Ni3Sn (P63/mmc), +1.6% biaxial strain in the (10-10) plane, other dimensions held by DFT (r2SCAN) => lowest optical phonon at the zone centre (negative if imaginary) 98.54 cm⁻¹
TiWC (Pmn21) by DFT-PBEsol => lowest optical phonon at the zone centre (negative if imaginary) 131.1 cm⁻¹
ordered In0.25Ga0.75Te0.75S0.25 (P3m1, trigonal), ε_biax = +1% in the (0001) plane by PET-OMAD-S+D3(BJ) (machine-learned potential) => lowest optical phonon at the zone centre (negative if imaginary) 23.49 cm⁻¹
SrLiN (I4mm, tetragonal) by PET-OMAD-S+D3(BJ) (machine-learned potential) => lowest optical phonon at the zone centre (negative if imaginary) -121.2 cm⁻¹
ordered WSe1.5Te0.5 (P-6m2, hexagonal) by r²SCAN+D3(BJ) => lowest optical phonon at the zone centre (negative if imaginary) 15.19 cm⁻¹
In5AlP4As2 (P3m1, trigonal) by DFT-PBEsol => lowest optical phonon at the zone centre (negative if imaginary) 31.46 cm⁻¹
MgAs2O6 (P-31m, trigonal), ε_[11-20] = -0.8%, uniaxial by SevenNet-l3i5 (machine-learned potential) => lowest optical phonon at the zone centre (negative if imaginary) 168.4 cm⁻¹
Ca3AsFBr2 (P4/mmm, tetragonal) by SevenNet-0 (machine-learned potential) => lowest optical phonon at the zone centre (negative if imaginary) -165.5 cm⁻¹
KTlI2 (R3m, rhombohedral), uniaxial [11-20] strain of +4.5%, laterally clamped by WC => lowest optical phonon at the zone centre (negative if imaginary) 41.15 cm⁻¹
Cu3AsS4 (I-42m) by DFT (r2SCAN) => lowest optical phonon at the zone centre (negative if imaginary) 75.04 cm⁻¹
TiZn2Ga (P4/mmm, tetragonal) by PET-OMat-S (machine-learned potential) => lowest optical phonon at the zone centre (negative if imaginary) 137.4 cm⁻¹
SrPtGe2 (R-3m, rhombohedral) by MACE-MPA-0 (machine-learned potential) => lowest optical phonon at the zone centre (negative if imaginary) 77.18 cm⁻¹
Tl2HgSiSe4 (I-42m, tetragonal), under +3.6% shear between [110] and [001] by hybrid DFT (HSE06) => lowest optical phonon at the zone centre (negative if imaginary) 14.91 cm⁻¹
ordered Mg0.2Hg0.8Te (I-4m2, tetragonal) by DFT (r2SCAN) => lowest optical phonon at the zone centre (negative if imaginary) 16.09 cm⁻¹
WNb2Mo3 (Cmmm) by PET-OMat-S (machine-learned potential) => lowest optical phonon at the zone centre (negative if imaginary) 62.30 cm⁻¹
β-GaSe (P63/mmc), +0.75% uniaxial strain along [1-100] by PET-OMat-S+D3(BJ) (machine-learned potential) => lowest optical phonon at the zone centre (negative if imaginary) 18.27 cm⁻¹
EuOH (R-3m, rhombohedral), ε_biax = -4.5% in the (0001) plane by optPBE-vdW => lowest optical phonon at the zone centre (negative if imaginary) 95.49 cm⁻¹
V2IrC (R3m) by PET-OMat-S (machine-learned potential) => lowest optical phonon at the zone centre (negative if imaginary) 121.2 cm⁻¹
BaCuAgGeS3Se (P1, triclinic) by hybrid DFT (HSE06) => lowest optical phonon at the zone centre (negative if imaginary) 39.02 cm⁻¹
Ba2AlTaO6 (barium aluminum tantalate) (Fm-3m, cubic) by vdW-DF-cx => lowest optical phonon at the zone centre (negative if imaginary) 143.4 cm⁻¹
ordered Si0.5Ge0.5 (Amm2, orthorhombic), under +4.5% shear between [100] and [001] by DFT-PBEsol => lowest optical phonon at the zone centre (negative if imaginary) 64.66 cm⁻¹
rutile germania (P42/mnm, tetragonal), under +4.5% shear between [001] and [100] by MACE-MPA-0 (machine-learned potential) => lowest optical phonon at the zone centre (negative if imaginary) 158.0 cm⁻¹
MnFe2Zn4 (R-3m, rhombohedral) by MACE-MPA-0 (machine-learned potential) => lowest optical phonon at the zone centre (negative if imaginary) 89.46 cm⁻¹
MgCaO2 (R-3m) by DFT (LDA) => lowest optical phonon at the zone centre (negative if imaginary) 219.8 cm⁻¹, mean electronic relative permittivity 3.669, long-wavelength refractive index (mean over directions) 1.915, birefringence (extraordinary less ordinary index) -0.004
Ti2PdRhZn2In2 (P-4m2, tetragonal) by DFT-PBEsol => lowest optical phonon at the zone centre (negative if imaginary) -32.56 cm⁻¹
Li2BaSiO4 (I-42m) by DFT-PBEsol => lowest optical phonon at the zone centre (negative if imaginary) 135.2 cm⁻¹, mean electronic relative permittivity 3.235, long-wavelength refractive index (mean over directions) 1.798, birefringence (extraordinary less ordinary index) 0.023
Ti2AgAl3 (Cmmm), +0.75% biaxial strain in the (010) plane by EAM (force field) (remark: doubtful: it relaxed to a cell whose proportions differ from the given one's by over 8%) => lowest optical phonon at the zone centre (negative if imaginary) 99.29 cm⁻¹
ordered InP0.5As0.5 (R-3m, rhombohedral) by DFT-PBEsol => lowest optical phonon at the zone centre (negative if imaginary) 29.55 cm⁻¹, mean lattice thermal conductivity at 300 K 13.27 W/(m K), mean lattice thermal conductivity at 300 K with a single isotope of each element 13.29 W/(m K)
Ga2NAs (P-4m2, tetragonal) by DFT (r2SCAN) => lowest optical phonon at the zone centre (negative if imaginary) 119.3 cm⁻¹
Mo2ReSSe5 (Cm, monoclinic), -2.4% (001) biaxial strain, out-of-plane dimension fixed by r²SCAN+D3(BJ) => lowest optical phonon at the zone centre (negative if imaginary) 68.46 cm⁻¹
IrPtSn4 (P4/mmm), -1.6% biaxial strain in the (001) plane by DFT-PBEsol => lowest optical phonon at the zone centre (negative if imaginary) 88.52 cm⁻¹
Ba2SrY (Pmmm, orthorhombic) by PET-MAD-S 1.6 (machine-learned potential) => lowest optical phonon at the zone centre (negative if imaginary) 16.00 cm⁻¹